Computed values

monoclinic Mo11K24O45 in Pm, No. 6, oxygen self-interstitial by DFT-r2SCAN -> binding energy of one added O atom 1.11 eV, volume that one added O atom takes up 0.1 Å³, change of the cell's net moment with one O atom added 0.00 μB
tetragonal AlNb8Sb5 in I422, No. 97, oxygen interstitial by DFT-r2SCAN -> binding energy of one added O atom 2.34 eV, volume that one added O atom takes up 10.4 Å³, change of the cell's net moment with one O atom added 0.00 μB
hexagonal AlTi8B18 in P6/mmm, No. 191, oxygen interstitial by DFT-r2SCAN -> binding energy of one added O atom -0.84 eV, volume that one added O atom takes up 10.3 Å³, change of the cell's net moment with one O atom added 0.00 μB
Nb5Sb4 in I4/m, interstitial O by DFT-r2SCAN -> binding energy of one added O atom 2.74 eV, volume that one added O atom takes up 7.8 Å³, change of the cell's net moment with one O atom added 0.00 μB
TiGe in Pnma, interstitial O by DFT-r2SCAN -> binding energy of one added O atom 1.64 eV, volume that one added O atom takes up 9.5 Å³, change of the cell's net moment with one O atom added 0.00 μB
BaMgNi3O8 in R-3m, interstitial O by r²SCAN+U -> binding energy of one added O atom -0.57 eV, volume that one added O atom takes up 6.2 Å³, change of the cell's net moment with one O atom added 0.00 μB, size of the change of volume on adding one O atom 6.2 Å³
hexagonal SnZr2 in P-62m, No. 189, oxygen interstitial by DFT-r2SCAN -> binding energy of one added O atom 4.63 eV, volume that one added O atom takes up 5.1 Å³, change of the cell's net moment with one O atom added 0.00 μB
orthorhombic Ti5B6 in Cmmm, No. 65, oxygen interstitial by DFT-r2SCAN -> binding energy of one added O atom 2.75 eV, volume that one added O atom takes up 6.3 Å³, change of the cell's net moment with one O atom added 0.00 μB
tetragonal CdRb2O2 in I4/mmm, No. 139, oxygen self-interstitial by DFT-r2SCAN -> binding energy of one added O atom -0.54 eV, volume that one added O atom takes up 15.6 Å³, change of the cell's net moment with one O atom added 0.00 μB
tetragonal TcNb2B2 in P4/mbm, No. 127, oxygen interstitial by DFT-r2SCAN -> binding energy of one added O atom 1.11 eV, volume that one added O atom takes up 6.4 Å³, change of the cell's net moment with one O atom added 0.00 μB
orthorhombic Cu4CeBa2O8 in Cmmm, No. 65, oxygen self-interstitial by DFT-r2SCAN -> binding energy of one added O atom 0.27 eV, volume that one added O atom takes up 3.1 Å³, change of the cell's net moment with one O atom added 0.00 μB, size of the change of volume on adding one O atom 3.1 Å³
FeSb2O4 in P42/mbc, interstitial O by r²SCAN+U -> binding energy of one added O atom 1.27 eV, volume that one added O atom takes up -11.1 Å³, change of the cell's net moment with one O atom added 2 μB, size of the change of volume on adding one O atom 11.1 Å³
Ti15VSi8 in P-3m1, interstitial O by DFT-r2SCAN -> binding energy of one added O atom 2.95 eV, volume that one added O atom takes up 9.4 Å³, change of the cell's net moment with one O atom added 0.24 μB
monoclinic Nb2Sr5O10 in C2, No. 5, oxygen self-interstitial by r²SCAN+rVV10 -> binding energy of one added O atom 0.73 eV, volume that one added O atom takes up 1.9 Å³, change of the cell's net moment with one O atom added 0.00 μB
hexagonal Sn4Zr5 in P6_3/mcm, No. 193, oxygen interstitial by DFT (LDA) -> binding energy of one added O atom 3.19 eV, volume that one added O atom takes up 11.9 Å³, change of the cell's net moment with one O atom added 0.00 μB
Ta3Sb in Pm-3n, interstitial O by DFT-r2SCAN -> binding energy of one added O atom 2.17 eV, volume that one added O atom takes up 11.3 Å³, change of the cell's net moment with one O atom added 0.00 μB